- Er<sub>3</sub>Si<sub>5</sub> on InGaP<sub>2</sub>(110): DFT-r2SCAN areal energy density of the interface -0.186 J/m2